Calculated properties

| Formula | Space group | Method | Result |
|---|---|---|---|
| CaAu₉Bi₂ | No. 194 | r²SCAN | bare intraband plasma frequency ħω_p 3.32 eV; ħω of the lowest plasmon 10.77 eV; localised surface plasmon Q factor (−ε1/ε2) for 633 nm light 0.12; solar absorptivity of the opaque material 39 %; visible light transmittance of a 10 nm film 24 %; width of the hyperbolic region 0.00 eV |
| ThNiAl | No. 189 | r²SCAN | bare intraband plasma frequency ħω_p 2.76 eV; smallest principal Drude plasma energy ħω_p 2.21 eV; ħω of the lowest plasmon 14.74 eV; localised surface plasmon Q factor (−ε1/ε2) for 633 nm light 0.19; solar absorptivity of the opaque material 39 %; visible light transmittance of a 10 nm film 20 % |
| Y4RuPt3 | P4/mmm | r²SCAN | bare intraband plasma frequency ħω_p 5.54 eV; smallest principal Drude plasma energy ħω_p 5.18 eV; ħω of the lowest plasmon 11.41 eV; localised surface plasmon Q factor (−ε1/ε2) for 633 nm light 0.47; solar absorptivity of the opaque material 38 %; visible light transmittance of a 10 nm film 38 % |
| Y₂RuAlC | No. 123 | r²SCAN | bare intraband plasma frequency ħω_p 4.02 eV; smallest principal Drude plasma energy ħω_p 3.69 eV; ħω of the lowest plasmon 15.38 eV; solar absorptivity of the opaque material 46 %; visible light transmittance of a 10 nm film 25 %; width of the hyperbolic region 0.00 eV |
| Ir2TaIn | P4/mmm | r²SCAN | bare intraband plasma frequency ħω_p 6.19 eV; smallest principal Drude plasma energy ħω_p 5.87 eV; ħω of the lowest plasmon 12.45 eV; solar absorptivity of the opaque material 41 %; visible light transmittance of a 10 nm film 18 %; width of the hyperbolic region 0.00 eV |
| BaPt2SnBi | P21/m | r2SCAN+rVV10 | bare intraband plasma frequency ħω_p 4.28 eV; smallest principal Drude plasma energy ħω_p 3.44 eV; ħω of the lowest plasmon 11.61 eV; localised surface plasmon Q factor (−ε1/ε2) for 633 nm light 0.39; solar absorptivity of the opaque material 44 %; visible light transmittance of a 10 nm film 38 % |
| ZrVPd₆ | No. 123 | r²SCAN | bare intraband plasma frequency ħω_p 3.41 eV; smallest principal Drude plasma energy ħω_p 3.12 eV; ħω of the lowest plasmon 8.91 eV; solar absorptivity of the opaque material 42 %; visible light transmittance of a 10 nm film 9 %; width of the hyperbolic region 0.00 eV |
| Mg2Pt9In | P4/mmm | r²SCAN | bare intraband plasma frequency ħω_p 5.10 eV; smallest principal Drude plasma energy ħω_p 4.22 eV; ħω of the lowest plasmon 19.63 eV; solar absorptivity of the opaque material 33 %; visible light transmittance of a 10 nm film 13 %; width of the hyperbolic region 0.00 eV |
| Y₃Se₂ | No. 164 | r2SCAN+rVV10 | bare intraband plasma frequency ħω_p 2.79 eV; smallest principal Drude plasma energy ħω_p 2.43 eV; ħω of the lowest plasmon 15.54 eV; localised surface plasmon Q factor (−ε1/ε2) for 633 nm light 0.52; solar absorptivity of the opaque material 47 %; visible light transmittance of a 10 nm film 50 % |
| NbV₅W₆ | No. 71 | r²SCAN | bare intraband plasma frequency ħω_p 6.99 eV; smallest principal Drude plasma energy ħω_p 6.64 eV; ħω of the lowest plasmon 23.98 eV; localised surface plasmon Q factor (−ε1/ε2) for 633 nm light 0.01; solar absorptivity of the opaque material 35 %; visible light transmittance of a 10 nm film 18 % |
| Zn₃GaAl | No. 186 | r²SCAN | bare intraband plasma frequency ħω_p 9.15 eV; smallest principal Drude plasma energy ħω_p 8.73 eV; ħω of the lowest plasmon 13.71 eV; localised surface plasmon Q factor (−ε1/ε2) for 633 nm light 2.8; solar absorptivity of the opaque material 10 %; visible light transmittance of a 10 nm film 10 % |
| La2Ni4ZnGe3 | P-4m2 | r²SCAN | bare intraband plasma frequency ħω_p 3.83 eV; smallest principal Drude plasma energy ħω_p 3.06 eV; ħω of the lowest plasmon 14.63 eV; localised surface plasmon Q factor (−ε1/ε2) for 633 nm light 0.27; solar absorptivity of the opaque material 42 %; visible light transmittance of a 10 nm film 33 % |
| Rh₄Ir₄Pt | No. 139 | r²SCAN | bare intraband plasma frequency ħω_p 7.53 eV; smallest principal Drude plasma energy ħω_p 7.44 eV; localised surface plasmon Q factor (−ε1/ε2) for 633 nm light 0.90; solar absorptivity of the opaque material 18 %; visible light transmittance of a 10 nm film 9 %; width of the hyperbolic region 0.00 eV |
| La₂Pt₁₅Au₂ | No. 166 | r²SCAN | bare intraband plasma frequency ħω_p 3.49 eV; smallest principal Drude plasma energy ħω_p 3.30 eV; ħω of the lowest plasmon 23.15 eV; localised surface plasmon Q factor (−ε1/ε2) for 633 nm light 0.30; solar absorptivity of the opaque material 34 %; visible light transmittance of a 10 nm film 21 % |
| SrTaO3 | Pnma | r²SCAN | bare intraband plasma frequency ħω_p 4.93 eV; ħω of the lowest plasmon 2.25 eV; above-plasmon transparency window width 0.13 eV; localised surface plasmon Q factor (−ε1/ε2) for 633 nm light 4.4; solar absorptivity of the opaque material 35 %; visible light transmittance of a 10 nm film 90 % |
| Ca₂Cu₄AuGe₃ | No. 115 | r²SCAN | bare intraband plasma frequency ħω_p 5.14 eV; smallest principal Drude plasma energy ħω_p 3.69 eV; ħω of the lowest plasmon 13.79 eV; localised surface plasmon Q factor (−ε1/ε2) for 633 nm light 0.89; solar absorptivity of the opaque material 34 %; visible light transmittance of a 10 nm film 40 % |
| YPt7Sn2P2 | I4/mmm | r²SCAN | bare intraband plasma frequency ħω_p 4.11 eV; smallest principal Drude plasma energy ħω_p 3.52 eV; ħω of the lowest plasmon 14.24 eV; solar absorptivity of the opaque material 40 %; visible light transmittance of a 10 nm film 17 %; width of the hyperbolic region 0.00 eV |
| FrPbSn | No. 129 | r²SCAN | bare intraband plasma frequency ħω_p 3.60 eV; smallest principal Drude plasma energy ħω_p 0.41 eV; ħω of the lowest plasmon 7.89 eV; solar absorptivity of the opaque material 55 %; visible light transmittance of a 10 nm film 42 %; width of the hyperbolic region 0.77 eV |
| Sr₃Pd₇Au₂ | No. 166 | r²SCAN | bare intraband plasma frequency ħω_p 2.87 eV; smallest principal Drude plasma energy ħω_p 2.72 eV; localised surface plasmon Q factor (−ε1/ε2) for 633 nm light 0.19; solar absorptivity of the opaque material 44 %; visible light transmittance of a 10 nm film 26 %; width of the hyperbolic region 0.00 eV |
| BaCaPdAg | No. 160 | r²SCAN | bare intraband plasma frequency ħω_p 3.46 eV; smallest principal Drude plasma energy ħω_p 3.21 eV; ħω of the lowest plasmon 7.91 eV; localised surface plasmon Q factor (−ε1/ε2) for 633 nm light 0.53; solar absorptivity of the opaque material 45 %; visible light transmittance of a 10 nm film 44 % |
| RuAl12 | Im-3 | r²SCAN | bare intraband plasma frequency ħω_p 5.34 eV; ħω of the lowest plasmon 17.02 eV; localised surface plasmon Q factor (−ε1/ε2) for 633 nm light 0.33; solar absorptivity of the opaque material 29 %; visible light transmittance of a 10 nm film 8 %; mean interband ε″ (800–2500 nm) 60 |
| lanthanum monotelluride | No. 194 | r2SCAN+rVV10 | bare intraband plasma frequency ħω_p 3.09 eV; smallest principal Drude plasma energy ħω_p 2.59 eV; ħω of the lowest plasmon 14.19 eV; solar absorptivity of the opaque material 61 %; visible light transmittance of a 10 nm film 74 %; width of the hyperbolic region 0.00 eV |
| In₂Ga₉Sn | No. 123 | r²SCAN | bare intraband plasma frequency ħω_p 10.11 eV; smallest principal Drude plasma energy ħω_p 9.92 eV; ħω of the lowest plasmon 13.01 eV; localised surface plasmon Q factor (−ε1/ε2) for 633 nm light 2.4; solar absorptivity of the opaque material 9 %; visible light transmittance of a 10 nm film 9 % |
| Ni3Zn2Sb | P-3m1 | r²SCAN | bare intraband plasma frequency ħω_p 6.07 eV; smallest principal Drude plasma energy ħω_p 5.82 eV; ħω of the lowest plasmon 18.21 eV; solar absorptivity of the opaque material 42 %; visible light transmittance of a 10 nm film 33 %; width of the hyperbolic region 0.00 eV |
| La₄SnAsSe₂ | No. 10 | r2SCAN+rVV10 | bare intraband plasma frequency ħω_p 3.08 eV; smallest principal Drude plasma energy ħω_p 3.03 eV; ħω of the lowest plasmon 11.63 eV; solar absorptivity of the opaque material 66 %; visible light transmittance of a 10 nm film 49 %; width of the hyperbolic region 0.00 eV |
| LaRuAsF | No. 129 | r²SCAN | bare intraband plasma frequency ħω_p 2.37 eV; smallest principal Drude plasma energy ħω_p 1.20 eV; ħω of the lowest plasmon 13.10 eV; solar absorptivity of the opaque material 59 %; visible light transmittance of a 10 nm film 27 %; width of the hyperbolic region 0.13 eV |
| Ba₃Au₄Zn₂In₂ | No. 164 | r²SCAN | bare intraband plasma frequency ħω_p 3.71 eV; smallest principal Drude plasma energy ħω_p 2.26 eV; ħω of the lowest plasmon 7.56 eV; localised surface plasmon Q factor (−ε1/ε2) for 633 nm light 0.51; solar absorptivity of the opaque material 39 %; visible light transmittance of a 10 nm film 36 % |
| MgZr₃ | No. 59 | r²SCAN | bare intraband plasma frequency ħω_p 2.25 eV; smallest principal Drude plasma energy ħω_p 2.12 eV; ħω of the lowest plasmon 15.00 eV; localised surface plasmon Q factor (−ε1/ε2) for 633 nm light 0.07; solar absorptivity of the opaque material 38 %; visible light transmittance of a 10 nm film 19 % |
| CaTiPd2 | P4/mmm | r²SCAN | bare intraband plasma frequency ħω_p 4.20 eV; smallest principal Drude plasma energy ħω_p 3.08 eV; ħω of the lowest plasmon 10.35 eV; localised surface plasmon Q factor (−ε1/ε2) for 633 nm light 0.27; solar absorptivity of the opaque material 42 %; visible light transmittance of a 10 nm film 34 % |
| Pd₆BiSe | No. 166 | r²SCAN | bare intraband plasma frequency ħω_p 4.27 eV; smallest principal Drude plasma energy ħω_p 3.93 eV; solar absorptivity of the opaque material 40 %; visible light transmittance of a 10 nm film 24 %; width of the hyperbolic region 0.00 eV; mean interband ε″ (800–2500 nm) 39 |
| Y₃Ru₂Zn₃ | No. 63 | r²SCAN | bare intraband plasma frequency ħω_p 3.13 eV; smallest principal Drude plasma energy ħω_p 2.60 eV; ħω of the lowest plasmon 13.31 eV; localised surface plasmon Q factor (−ε1/ε2) for 633 nm light 0.07; solar absorptivity of the opaque material 41 %; visible light transmittance of a 10 nm film 21 % |
| Ca₄Ag₂ZnIn | No. 166 | r²SCAN | bare intraband plasma frequency ħω_p 4.59 eV; smallest principal Drude plasma energy ħω_p 4.43 eV; ħω of the lowest plasmon 7.10 eV; localised surface plasmon Q factor (−ε1/ε2) for 633 nm light 1.3; solar absorptivity of the opaque material 30 %; visible light transmittance of a 10 nm film 58 % |